DFT results

At the DFT-r2SCAN level, Na$_{2}$BaSnO$_{4}$ (space group No. 121) shows a direction-averaged optical dielectric constant of 3.269, a static refractive index n(0) averaged over directions of 1.808 and a birefringence (n$_{e}$ − n$_{o}$) of 0.015. According to DFT-HSE06, MgAl$_{3}$ (space group No. 139) (using the VAl$_{3}$ cell parameters) (remark: without LO-TO splitting) has a highest optical phonon frequency at Γ of 416 cm⁻¹. At the DFT-HSE06 level, ZnPt$_{2}$In (space group No. 25) ((010) biaxial strain, ε = -0.5%) shows a calculated band gap E$_{g}$ of 0.0 eV. At the DFT-HSE06 level, Al$_{2}$B$_{2}$As$_{3}$P (space group No. 6) shows a volume of 17 A^3/atom.